Relaxed structures from a DFT study of Ni on Ga's site at the perfect basal screw dislocation in GaN (P63mc)

They can include metastable forms and reference structures, such as a clean host or a free molecule. Learned potentials proposed many of the starting structures, and made any amorphous part.

The defect in the dipole's cell (Ga287N288Ni, charge -1, net moment 2 μB), relaxed in r2SCAN:
576
Lattice="16.6421 -15.5336 1.5917 16.5744 15.5336 -1.592 0 0 12.7345" pbc="T T T"
N 23.266 7.442 -0.683
Ga 10.363 8.088 -0.628
N 12.204 7.449 -0.475
Ga 21.431 8.089 -0.514
N 21.434 10.044 -0.493
Ga 12.206 10.672 -0.486
N 21.426 4.876 -0.409
Ga 12.218 5.501 -0.419
N 17.735 7.458 -0.407
Ga 15.895 8.092 -0.399
N 15.898 10.041 -0.4
Ga 17.735 10.681 -0.394
Ga 21.405 2.921 -0.254
N 15.902 4.864 -0.315
Ga 17.739 5.508 -0.326
N 17.733 12.631 -0.318
Ga 15.892 13.268 -0.292
N 12.204 2.26 -0.186
N 17.723 2.275 -0.141
Ga 15.893 2.915 -0.149
N 15.926 -0.318 0.132
Ga 17.758 0.327 0.104
N 21.412 -0.326 0.167
Ga 12.241 0.315 0.179
Ga 23.232 0.324 0.245
N 3.862 2.274 0.211
Ga 29.728 2.901 0.22
N 17.768 -2.903 0.315
Ga 15.93 -2.268 0.294
N 12.246 -2.921 0.389
Ga 21.457 -2.271 0.396
N 10.431 -0.327 0.377
N 25.993 2.248 0.362
Ga 10.413 -2.272 0.533
Ga 23.306 -4.853 0.639
N 23.283 -2.913 0.592
Ga 7.61 2.902 0.562
N 7.613 4.851 0.61
Ga 26.053 5.467 0.649
N 10.404 -5.503 0.657
N 27.009 -5.498 0.937
Ga 6.7 -4.852 0.941
N 9.43 7.441 0.949
Ga 24.203 8.077 0.888
N 6.69 -2.895 0.967
Ga 24.216 2.883 1.037
N 24.215 4.846 0.984
Ga 9.443 5.491 0.962
Ga 27.013 -2.255 1.059
N 20.498 7.461 1.092
Ga 13.132 8.089 1.124
N 13.136 10.033 1.111
Ga 20.503 10.678 1.116
N 28.852 -2.923 1.211
Ga 4.853 -2.273 1.178
N 27.021 -0.344 1.21
N 9.393 2.245 1.242
N 13.145 4.858 1.197
Ga 20.502 5.51 1.186
N 14.973 7.452 1.193
Ga 18.66 8.095 1.178
N 18.662 10.045 1.188
Ga 14.971 10.678 1.194
Ga 6.645 0.349 1.321
N 18.662 4.872 1.272
Ga 14.981 5.503 1.263
N 14.975 12.625 1.284
Ga 18.656 13.268 1.281
N 4.839 -0.321 1.394
Ga 28.8 0.308 1.448
N 20.471 2.275 1.38
Ga 13.135 2.912 1.396
Ga 18.65 2.92 1.429
N 32.539 -0.317 1.466
Ga 1.146 0.328 1.488
N 14.968 2.27 1.458
N 14.998 -13.262 1.737
N 18.683 -0.314 1.721
Ga 15.001 0.321 1.707
Ga 20.516 0.336 1.729
Ga 18.679 -12.612 1.758
N 13.176 -0.325 1.786
N 28.803 2.257 1.801
Ga 4.795 2.926 1.842
N 18.7 -10.662 1.915
Ga 15.01 -10.036 1.929
N 15.008 -2.911 1.903
Ga 18.694 -2.264 1.898
N 24.223 -0.321 1.875
N 13.179 -10.679 2
Ga 20.535 -10.021 1.999
N 15.009 -8.082 1.996
Ga 18.696 -7.438 2.007
N 18.698 -5.488 1.995
Ga 15.009 -4.861 1.993
N 20.529 -2.9 1.997
Ga 13.171 -2.275 1.954
Ga 9.446 0.316 1.96
N 6.591 2.241 2.026
Ga 26.948 2.826 2.009
N 20.535 -8.074 2.092
Ga 13.166 -7.455 2.068
N 13.172 -5.503 2.078
Ga 20.541 -4.85 2.063
N 9.464 -8.101 2.243
N 9.463 -2.909 2.167
Ga 24.238 -2.232 2.183
N 26.99 4.822 2.197
Ga 6.664 5.491 2.191
Ga 24.237 -7.444 2.296
N 24.242 -5.494 2.256
Ga 9.472 -4.862 2.262
N 7.634 -5.496 2.51
Ga 26.077 -4.839 2.515
Ga 7.64 -2.26 2.548
N 23.267 7.443 2.5
N 26.061 -2.895 2.612
N 10.388 4.849 2.595
Ga 23.275 5.483 2.588
Ga 10.364 8.089 2.553
N 23.211 2.259 2.749
N 12.205 7.449 2.708
Ga 21.432 8.089 2.669
N 21.434 10.044 2.691
Ga 12.206 10.678 2.696
N 3.921 -2.902 2.769
Ga 29.774 -2.265 2.829
N 7.688 -0.315 2.759
Ga 10.378 2.906 2.831
N 21.427 4.878 2.776
Ga 12.218 5.501 2.765
N 17.736 7.458 2.776
Ga 15.896 8.093 2.785
N 15.898 10.041 2.784
Ga 17.736 10.681 2.789
Ni 26.005 0.254 2.896
Ga 21.414 2.923 2.931
N 15.903 4.865 2.868
Ga 17.74 5.508 2.858
N 17.734 12.631 2.865
Ga 15.893 13.27 2.891
N 29.788 -0.322 3.005
Ga 3.901 0.339 3.035
N 12.204 2.26 2.998
N 17.724 2.276 3.043
Ga 15.894 2.915 3.035
N 2.079 -0.316 3.053
Ga 31.603 0.324 3.074
N 17.759 -13.258 3.328
Ga 15.923 -12.619 3.341
N 15.929 -0.318 3.316
Ga 17.76 0.329 3.288
N 21.46 -0.308 3.366
Ga 12.241 0.315 3.362
Ga 23.299 0.355 3.379
N 3.862 2.274 3.394
Ga 29.736 2.91 3.394
N 15.94 -10.668 3.506
Ga 17.773 -10.025 3.512
N 17.769 -2.902 3.499
Ga 15.931 -2.268 3.478
N 21.465 -10.658 3.592
Ga 12.237 -10.052 3.614
N 17.773 -8.075 3.592
Ga 15.932 -7.444 3.586
N 15.935 -5.493 3.586
Ga 17.774 -4.852 3.577
N 12.245 -2.921 3.572
Ga 21.471 -2.257 3.583
N 10.43 -0.327 3.561
N 26.003 2.273 3.629
N 12.238 -8.092 3.666
Ga 21.468 -7.438 3.697
N 21.472 -5.488 3.671
Ga 12.243 -4.87 3.674
Ga 10.413 -2.272 3.717
Ga 7.61 2.903 3.745
Ga 10.397 -7.46 3.819
N 10.404 -5.503 3.84
Ga 23.312 -4.836 3.823
N 23.302 -2.886 3.785
N 7.613 4.851 3.793
Ga 26.053 5.472 3.823
N 23.303 -8.091 3.867
N 27.012 -5.498 4.118
Ga 6.7 -4.853 4.124
Ga 9.443 5.492 4.145
N 9.43 7.443 4.131
Ga 24.203 8.078 4.071
N 6.69 -2.896 4.15
Ga 27.025 -2.22 4.246
Ga 24.237 2.9 4.225
N 24.214 4.863 4.173
N 20.499 7.462 4.276
Ga 13.132 8.09 4.307
N 13.136 10.036 4.294
Ga 20.503 10.678 4.299
N 28.855 -2.917 4.393
Ga 4.853 -2.273 4.361
N 9.393 2.245 4.426
N 13.146 4.858 4.38
Ga 14.981 5.504 4.446
Ga 20.503 5.51 4.369
N 14.973 7.453 4.376
Ga 18.66 8.095 4.361
N 18.662 10.046 4.372
Ga 14.972 10.679 4.377
N 27.104 -0.306 4.475
Ga 6.645 0.349 4.504
N 18.663 4.873 4.456
N 14.976 12.626 4.468
Ga 18.657 13.268 4.465
N 4.839 -0.321 4.578
N 32.541 -0.315 4.649
Ga 28.869 0.33 4.629
N 14.968 2.27 4.641
N 20.473 2.28 4.563
Ga 13.135 2.912 4.58
Ga 18.652 2.921 4.612
Ga 1.149 0.329 4.671
N 15.004 -13.26 4.918
Ga 18.68 -12.612 4.94
N 18.692 -0.312 4.902
Ga 15.001 0.321 4.89
Ga 20.526 0.342 4.908
N 13.176 -0.325 4.969
N 28.832 2.279 4.99
Ga 4.795 2.926 5.025
N 18.7 -10.661 5.098
Ga 15.013 -10.032 5.11
N 15.009 -2.91 5.086
Ga 13.171 -2.275 5.136
Ga 18.698 -2.262 5.08
Ga 9.445 0.316 5.143
N 13.182 -10.671 5.181
Ga 20.536 -10.02 5.182
N 15.01 -8.08 5.178
Ga 13.167 -7.453 5.247
Ga 18.697 -7.437 5.19
N 18.701 -5.487 5.177
Ga 15.01 -4.86 5.175
Ga 20.543 -4.849 5.245
N 20.534 -2.898 5.177
N 24.314 -0.305 5.166
N 6.591 2.241 5.209
Ga 26.995 2.918 5.161
N 20.536 -8.072 5.274
N 13.172 -5.501 5.26
N 9.465 -8.096 5.425
N 24.244 -5.49 5.439
Ga 9.472 -4.862 5.444
N 9.463 -2.909 5.35
Ga 24.257 -2.244 5.387
N 27.002 4.868 5.388
Ga 6.664 5.491 5.373
Ga 24.237 -7.442 5.478
N 7.633 -5.496 5.694
Ga 26.082 -4.843 5.694
Ga 7.64 -2.26 5.731
N 23.267 7.447 5.686
Ga 10.364 8.088 5.737
N 26.074 -2.901 5.79
N 10.388 4.849 5.778
Ga 23.274 5.489 5.772
N 7.688 -0.314 5.943
N 23.205 2.25 5.939
Ga 12.218 5.501 5.948
N 12.205 7.45 5.891
Ga 21.431 8.091 5.853
N 21.434 10.045 5.875
Ga 12.207 10.676 5.879
N 3.921 -2.902 5.953
Ga 29.777 -2.262 6.01
Ga 26.084 0.335 5.998
Ga 10.377 2.906 6.014
N 21.428 4.879 5.961
Ga 17.74 5.508 6.041
N 17.735 7.459 5.96
Ga 15.895 8.093 5.968
N 15.898 10.042 5.968
Ga 17.736 10.681 5.973
N 17.734 12.631 6.05
Ga 21.411 2.926 6.117
N 15.903 4.865 6.052
Ga 15.893 13.269 6.076
N 2.079 -0.315 6.238
N 29.811 -0.318 6.205
Ga 3.902 0.339 6.219
N 12.203 2.261 6.181
N 17.724 2.276 6.225
Ga 15.893 2.915 6.217
Ga 31.62 0.326 6.267
N 17.761 -13.257 6.511
Ga 15.926 -12.617 6.523
N 15.93 -0.317 6.498
Ga 12.24 0.315 6.545
Ga 17.762 0.329 6.468
N 21.452 -0.316 6.551
Ga 23.267 0.353 6.607
N 3.863 2.274 6.578
Ga 29.753 2.917 6.583
N 15.941 -10.666 6.689
Ga 17.775 -10.025 6.695
N 17.77 -2.902 6.68
Ga 15.932 -2.268 6.66
N 10.43 -0.327 6.744
N 21.465 -10.658 6.775
Ga 12.255 -10.034 6.799
N 12.243 -8.08 6.85
N 17.774 -8.074 6.775
Ga 15.933 -7.442 6.769
N 15.936 -5.492 6.769
Ga 17.775 -4.852 6.76
N 12.246 -2.921 6.755
Ga 21.468 -2.265 6.768
N 26.007 2.257 6.756
Ga 21.467 -7.439 6.88
N 21.471 -5.488 6.854
Ga 12.244 -4.87 6.857
Ga 10.413 -2.272 6.9
Ga 7.609 2.902 6.928
N 23.304 -8.09 7.049
Ga 10.398 -7.457 7.001
N 10.404 -5.501 7.024
Ga 23.312 -4.841 7.008
N 23.301 -2.89 6.972
N 7.613 4.851 6.976
Ga 26.053 5.491 7.01
N 27.012 -5.497 7.301
Ga 6.7 -4.851 7.308
N 6.69 -2.894 7.334
Ga 9.443 5.491 7.329
N 9.43 7.442 7.314
Ga 24.201 8.084 7.256
Ga 27.019 -2.254 7.426
Ga 24.224 2.901 7.409
N 24.22 4.857 7.356
Ga 4.853 -2.272 7.545
N 20.498 7.462 7.459
Ga 13.132 8.09 7.491
Ga 18.659 8.095 7.545
N 13.135 10.036 7.478
Ga 20.503 10.679 7.483
N 28.853 -2.915 7.575
N 27.044 -0.317 7.61
N 9.393 2.245 7.609
N 13.145 4.858 7.564
N 18.662 4.873 7.639
Ga 14.98 5.504 7.63
Ga 20.501 5.512 7.553
N 14.972 7.454 7.56
N 18.662 10.046 7.556
Ga 14.971 10.678 7.561
Ga 18.656 13.268 7.65
Ga 6.645 0.349 7.688
N 20.469 2.277 7.746
N 14.972 12.626 7.651
N 4.839 -0.32 7.762
N 32.546 -0.317 7.842
Ga 28.852 0.321 7.8
N 14.967 2.27 7.823
Ga 13.135 2.912 7.763
Ga 18.648 2.921 7.795
Ga 1.152 0.329 7.859
N 15.015 -13.258 8.107
Ga 18.68 -12.612 8.124
N 18.686 -0.314 8.085
Ga 15 0.321 8.071
Ga 20.516 0.339 8.095
N 13.175 -0.325 8.152
N 28.82 2.268 8.164
Ga 4.795 2.925 8.21
N 18.7 -10.661 8.282
Ga 15.019 -10.03 8.296
N 15.008 -2.91 8.268
Ga 13.171 -2.275 8.32
Ga 18.695 -2.265 8.263
Ga 9.446 0.316 8.327
Ga 26.987 2.907 8.337
N 13.187 -10.667 8.369
Ga 20.536 -10.021 8.365
N 15.012 -8.078 8.363
Ga 13.17 -7.449 8.434
Ga 18.697 -7.438 8.373
N 13.173 -5.498 8.444
N 18.699 -5.488 8.36
Ga 15.01 -4.86 8.359
Ga 20.541 -4.852 8.428
N 20.53 -2.902 8.359
N 24.293 -0.309 8.361
N 6.591 2.241 8.393
N 20.536 -8.073 8.457
N 9.463 -2.908 8.534
N 9.463 -8.086 8.611
N 24.242 -5.495 8.624
Ga 9.472 -4.861 8.628
Ga 24.249 -2.249 8.578
N 26.998 4.856 8.563
Ga 6.664 5.488 8.557
Ga 24.236 -7.446 8.662
N 7.633 -5.492 8.879
Ga 26.079 -4.85 8.88
Ga 7.64 -2.259 8.915
N 23.266 7.445 8.869
Ga 10.364 8.085 8.921
N 26.069 -2.905 8.973
N 10.388 4.848 8.962
Ga 23.273 5.487 8.956
Ga 21.431 8.09 9.037
N 3.921 -2.902 9.137
N 7.688 -0.314 9.126
N 23.199 2.245 9.12
N 21.427 4.877 9.143
Ga 12.219 5.5 9.132
N 12.205 7.449 9.075
N 17.735 7.459 9.143
N 21.434 10.045 9.058
Ga 12.206 10.673 9.065
Ga 29.773 -2.266 9.197
Ga 26.05 0.322 9.199
Ga 10.377 2.906 9.198
N 15.902 4.865 9.235
Ga 17.739 5.509 9.225
Ga 15.895 8.093 9.152
N 15.897 10.042 9.151
Ga 17.735 10.681 9.157
N 17.732 12.631 9.233
Ga 21.406 2.923 9.3
Ga 15.891 13.269 9.261
N 2.081 -0.316 9.424
N 29.785 -0.321 9.379
Ga 3.902 0.338 9.405
Ga 31.606 0.323 9.448
N 12.204 2.26 9.365
N 17.721 2.275 9.408
Ga 15.891 2.915 9.401
N 17.764 -13.258 9.697
Ga 15.93 -12.617 9.712
N 15.925 -0.318 9.68
N 21.439 -0.32 9.733
Ga 12.241 0.315 9.729
Ga 17.754 0.328 9.651
Ga 15.93 -2.268 9.844
Ga 23.254 0.345 9.81
N 3.863 2.274 9.763
Ga 29.742 2.909 9.767
N 15.943 -10.667 9.875
Ga 17.776 -10.025 9.88
Ga 17.774 -4.854 9.943
N 12.246 -2.92 9.939
N 17.767 -2.904 9.862
N 10.43 -0.327 9.928
N 25.999 2.252 9.921
N 21.464 -10.659 9.959
Ga 12.254 -10.035 9.982
N 12.242 -8.082 10.034
N 17.774 -8.075 9.959
Ga 15.933 -7.443 9.954
N 15.935 -5.492 9.953
N 21.468 -5.493 10.037
Ga 12.245 -4.868 10.042
Ga 21.461 -2.27 9.952
Ga 21.466 -7.443 10.064
Ga 10.413 -2.272 10.084
Ga 7.61 2.902 10.113
N 23.302 -8.094 10.232
Ga 10.399 -7.453 10.187
N 10.405 -5.499 10.208
Ga 23.308 -4.848 10.193
N 23.292 -2.899 10.154
N 7.613 4.851 10.16
Ga 26.05 5.485 10.193
Ga 24.201 8.082 10.44
N 27.011 -5.501 10.486
Ga 6.7 -4.85 10.492
N 6.69 -2.894 10.518
N 24.218 4.852 10.537
Ga 9.444 5.49 10.513
N 9.431 7.44 10.499
Ga 27.014 -2.26 10.615
Ga 24.214 2.896 10.594
N 20.498 7.462 10.643
Ga 4.853 -2.272 10.729
N 13.145 4.858 10.748
Ga 20.501 5.511 10.737
N 14.973 7.453 10.744
Ga 13.132 8.088 10.675
Ga 18.659 8.095 10.729
N 13.135 10.034 10.661
N 18.662 10.046 10.739
Ga 14.97 10.678 10.745
Ga 20.503 10.678 10.667
N 28.85 -2.918 10.76
N 27.027 -0.323 10.78
N 9.393 2.245 10.793
N 18.661 4.873 10.822
Ga 14.98 5.503 10.814
N 14.971 12.625 10.835
Ga 18.656 13.268 10.833
N 4.84 -0.321 10.946
Ga 6.645 0.349 10.872
N 20.464 2.275 10.928
Ga 13.135 2.911 10.947
N 32.536 -0.317 11.022
Ga 1.145 0.328 11.041
Ga 28.835 0.314 10.989
N 14.967 2.27 11.008
Ga 18.645 2.921 10.978
N 15.006 -13.261 11.288
Ga 18.68 -12.612 11.311
N 13.175 -0.325 11.336
N 18.673 -0.317 11.266
Ga 15.001 0.321 11.257
Ga 20.5 0.336 11.275
N 28.81 2.262 11.345
Ga 18.69 -2.266 11.446
Ga 4.795 2.925 11.394
N 18.7 -10.662 11.467
Ga 15.016 -10.033 11.48
Ga 20.535 -10.022 11.55
N 15.011 -8.081 11.546
N 18.696 -5.49 11.545
Ga 15.01 -4.86 11.544
N 15.009 -2.91 11.453
N 20.522 -2.908 11.541
Ga 13.171 -2.275 11.504
N 24.277 -0.315 11.522
Ga 9.446 0.316 11.511
Ga 26.978 2.9 11.523
N 13.183 -10.673 11.55
N 20.535 -8.075 11.641
Ga 13.168 -7.451 11.619
Ga 18.696 -7.439 11.558
N 13.173 -5.5 11.629
Ga 20.538 -4.856 11.612
N 6.591 2.241 11.577
N 9.463 -2.909 11.718
N 26.995 4.85 11.743
Ga 6.664 5.489 11.742
N 9.463 -8.091 11.793
Ga 24.235 -7.451 11.846
N 24.24 -5.502 11.805
Ga 9.472 -4.861 11.813
Ga 24.241 -2.254 11.758
N 7.633 -5.494 12.062
Ga 26.076 -4.855 12.064
Ga 7.64 -2.259 12.099
N 10.388 4.848 12.146
Ga 23.273 5.483 12.141
N 26.06 -2.914 12.154
N 3.921 -2.902 12.32
N 7.689 -0.314 12.31
N 23.194 2.238 12.297
Ga 29.77 -2.265 12.384
Ga 26.032 0.308 12.412
Ga 10.378 2.906 12.382
N 2.079 -0.316 12.605
N 29.778 -0.322 12.562
Ga 3.901 0.338 12.587
Ga 31.596 0.322 12.632
N 17.758 -13.258 12.88
Ga 15.922 -12.62 12.896
N 15.94 -10.669 13.059
N 21.464 -10.659 13.143
Ga 17.773 -10.026 13.065
N 17.773 -8.076 13.144
Ga 15.931 -7.444 13.138
N 15.934 -5.494 13.137
Ga 17.774 -4.853 13.128
Ga 12.251 -10.042 13.166
N 12.24 -8.087 13.217
Ga 21.465 -7.443 13.248
N 21.464 -5.495 13.222
Ga 12.244 -4.871 13.226
N 23.302 -8.093 13.418
Ga 10.397 -7.46 13.373
